Computed values

Crystal, Space group, Case, Method, Remark, Result
Ge, Fd3̄m, "cobalt interstitial at the 90° Shockley partial, Burgers vector 1/6⟨112⟩, line along ⟨110⟩, glide plane (111), core structure: glide set, with the double-period reconstruction, one defect per 16.1 Å of line", DFT-r2SCAN, -, "shortest bond length of Co at the dislocation core in the -1 charge state 2.25 Å; q_Löwdin(Co) at the dislocation core, defect charge q = -1 0.71 e; Hirshfeld moment on the Co atom at the dislocation core (q = -1) 1.70 μB; distance of the lowest-energy site from the dislocation core centre, charge state -1 4.2 Å; excess Voronoi volume, in the undecorated dislocation core, of the lowest-energy site for defect charge -1 2.2 %"
Co interstitial in a-GeSe, -, "charge +3 e, most stable site in each amorphous cell, cell-averaged", DFT-r2SCAN, this method missed its lab check; a learned potential made the glass, minimum interatomic distance to Co 2.28 Å